First-principles data

formula & space group & theory & remark & formation energy per atom [eV/atom] \\
\hline
TaScO4 & Cmc2_1, #36 & DFT (PBEsol) & - & -3.15 \\
TiMo3C4 & P3m1 & WC & doubtful: it includes the strain energy of another functional's geometry & 0.04 \\
Nb2Ta8Ge5 & C2/m, #12 & SevenNet-0 (machine-learned potential) & - & -0.14 \\
La2CaS4 & I-42d, #122 & PET-MAD-S 1.6 (machine-learned potential) & - & -2.52 \\
WMoSe3Te & P3m1 & SCAN & doubtful: it includes the strain energy of another functional's geometry & -0.45 \\
Ga2PdPt & P4/mmm, #123 & DFT (PBE) & - & -0.52 \\
B2 MgAu & - & DFT (PBE) & - & -0.62 \\
BiSbTe3 & R3m, #160 & DFT-LDA & doubtful: it includes the strain energy of another functional's geometry & -0.17 \\
PtCs2C2 & P-3m1, #164 & DFT (PBE) & - & -0.14 \\
Sn2Cu3Ag3 & Pm, #6 & WC & doubtful: it includes the strain energy of another functional's geometry & 0.02 \\
Au2LiNaTe2 & P-3m1, #164 & revTPSS & doubtful: it includes the strain energy of another functional's geometry & -0.42 \\
VTi2NbSi4 & Pmmm, #47 & revTPSS & doubtful: it includes the strain energy of another functional's geometry & -0.52 \\